PET-OMat-S (machine-learned potential) gives Al4AsSb3 [P3m1] (remark: without LO-TO splitting) a highest zone-center phonon of 345 cm-1.
r²SCAN predicts that W$_5$Ta$_3$N$_8$ [#12] has a density of states within about 0.4 eV of the Fermi level of 0.382 states/eV per atom and a highest zone-centre vibration of the computed cell of 610.7 cm⁻¹.
PBEsol predicts that Sn$_2$O [#164] has a density of states within about 0.2 eV of the Fermi level of 0.446 states/eV per atom and a mean Fermi velocity of 8.973 10⁵ m/s.
r2SCAN+D3(BJ) gives Sc2NbVSi2 [P-4m2] a volume of 17.3 Å³/atom.